Simulation summary

Q: What does hybrid DFT (HSE06) give for the (010) surface of Sn2Pd2La (C2/m) (10.2 Å film)?
A: The calculated band gap Eg is 0.00 eV.

Q: What does DFT (r2SCAN) give for vanadium replacing Ti in Ti2CAs (R-3m) (1 in 14)?
A: The substitutional energy is 0.88 eV.

Task: estimate the hybrid DFT (HSE06) result for Ga4AuAgPt2 (Pm).
Answer: formation energy per atom -0.48 eV/atom

Q: What does DFT (r2SCAN) give for double perovskite NbGdSr2O6?
A: The shear modulus (VRH average) is 72.86 GPa, the E_VRH is 187.0 GPa, the largest local magnetic moment (spin contribution) is 6.903 Bohr magnetons and the ν_VRH is 0.283.

Task: estimate the DFT (PBEsol) result for Si replacing O (SiO) in pyrite-type RuO2 (6.25% Si).
Answer: density of electronic states g(E) within roughly 0.4 eV on either side of the Fermi level 0.567 states/eV per atom

Q: What does r2SCAN+rVV10 give for Hf3MnN (Cmcm)?
A: The density of electronic states g(E) within roughly 0.4 eV on either side of the Fermi level is 0.792 states/eV per atom.

Q: What does rVV10 give for ReTe2 (Pa-3) (remark: doubtful: it includes the strain energy of another functional's geometry)?
A: The formation energy per atom is 0.33 eV/atom.

Q: What does r2SCAN-L give for TaW2S4Se2 (Cm)?
A: The density of electronic states g(E) within roughly 0.4 eV on either side of the Fermi level is 0.300 states/eV per atom.

Task: estimate the PBEsol+DMFT result for V4CrFe3 (P4/mmm).
Answer: largest persistent d-electron local moment in the paramagnet 0.726 Bohr magnetons and largest instantaneous d-shell moment m_inst 1.870 Bohr magnetons

Q: What does DFT (r2SCAN) give for P replacing C (PC) in ZnMn2C (R-3m) (1 in 7) (remark: doubtful)?
A: The total magnetic moment per cell is 35.17 Bohr magnetons.

Task: estimate the r2SCAN+SOC result for the (100) surface of Ba6Mg5Ag (Cmmm) (9.0 Å film).
Answer: calculated band gap Eg 0.00 eV

Q: What does PET-OMat-S (machine-learned potential) give for the (100) surface of NiZrHf2 (Pnma) (8.8 Å film)?
A: The surface energy σ is 1.74 J m⁻².

Task: estimate the hybrid DFT (HSE06) result for a film, in (11-20) orientation, of Ir2YO6 (about 10 Å thick (on the ordered crystal's own axes), with C for the outermost O).
Answer: calculated band gap Eg 0.00 eV

Q: What does r2SCAN+rVV10 give for Ni2PtTe3S3 (R3)?
A: The calculated density is 7.535 g/cm^3, the mean nearest-neighbour distance is 2.419 Å, the cell parameter a is 6.385 Å, the unit cell dimension c is 14.82 Å and the average distance between S and its 3 nearest neighbours is 2.391 Å.

Q: What does DFT (r2SCAN) give for the (001) surface of Ca5Pd2 (C2/c) (3.8 Å film)?
A: The surface energy σ is 0.67 J m⁻².

Q: What does DFT (r2SCAN) give for a film, in (0001) orientation, of Al4Ir2Mn (about 13 Å thick (on the ordered crystal's own axes), with In for the outermost Al)?
A: The density of electronic states g(E) within roughly 0.2 eV on either side of the Fermi level is 0.369 states/eV per atom, the spin polarisation in the vicinity of the Fermi level is -38.30 % and the largest local magnetic moment (spin contribution) is 3.582 Bohr magnetons.

Q: What does SOGGA give for Ge replacing Ga (GeGa) in Ga2Mo2C (P63/mmc) (1 in 16)?
A: The density of electronic states g(E) within roughly 0.4 eV on either side of the Fermi level is 0.427 states/eV per atom.

Q: What does MS1 give for Ca2Ru2O7 (I41/amd)?
A: The density of electronic states g(E) within roughly 0.4 eV on either side of the Fermi level is 0.690 states/eV per atom.

Task: estimate the DFT (r2SCAN) result for Zn replacing Al (ZnAl) (site 6 of 7) in Al7GaP3As5 (Pm) (1 in 14).
Answer: substitutional energy 1.48 eV

Task: estimate the DFT (r2SCAN) result for the (100) surface of SrGeOSe2 (P212121) (9.3 Å film).
Answer: surface energy σ 0.58 J m⁻²

Task: estimate the hybrid DFT (HSE06) result for a neutral La vacancy (next to 4 Al and 4 Mg) in MgLa3Al2 (P-3m1) (48-atom cell, from the pure elements) (remark: doubtful: it includes the strain energy of another functional's geometry).
Answer: defect formation energy 1.60 eV

Q: What does LDA (VWN) give for InSc2N3 (I4/mmm) (remark: doubtful)?
A: The electron band mass is 0.28 m_0.

Q: What does HSE12s give for the (110) surface of LaOH (F-43m) (6.0 Å film)?
A: The calculated minimum vertical band gap is 4.048 eV.

Task: estimate the DFT (PBEsol) result for MnTi4Se8 (F-43m).
Answer: bulk modulus K 54 GPa

Task: estimate the DFT (r2SCAN) result for Hg replacing Ga (HgGa) in Al2GaSb3 (Cc) (1 in 6).
Answer: cell parameter a 7.557 Å, lattice constant b 13.12 Å, unit cell dimension c 7.566 Å, average distance from the impurity site to the 4 nearest atoms 2.770 Å and ΔV/V (per-atom volumes) 0.781 %

Q: What does SCAN+rVV10 give for GaGeTe3 (P-31m)?
A: The formation energy per atom is -0.09 eV/atom.

Q: What does DFT (PBEsol) give for CrVCaB6 (Imm2)?
A: The formation energy per atom is -0.55 eV/atom.

Task: estimate the DFT (r2SCAN) result for a film, in (010) orientation, of RuTa (about 10 Å thick, with Cu for the outermost Ru).
Answer: density of electronic states g(E) within roughly 0.2 eV on either side of the Fermi level 0.706 states/eV per atom

Q: What does rev-vdW-DF2 give for the (110) surface of SrHN (I4mm) (7.9 Å film) (remark: doubtful: the cell's symmetry or starting geometry may have kept it from a lower structure)?
A: The VBM depth below vacuum is 2.38 eV.

Q: What does DFT (r2SCAN) give for Tl2PdF5 (P4/mmm)?
A: The cell parameter a is 5.977 Å and the unit cell dimension c is 4.231 Å.

Task: estimate the r2SCAN0 result for Pb2NaRbSbAs (Cm).
Answer: atomic volume 33.9 Å³/atom

Task: estimate the hybrid DFT (HSE06) result for a film, in (110) orientation, of Zn2Ag6Au (about 11 Å thick (on the ordered crystal's own axes), with In for the outermost Ag) (remark: doubtful: the cells may differ in a second way, such as a distortion that only some of them made, so their differences needn't come from the stated change).
Answer: work function Φ 4.21 eV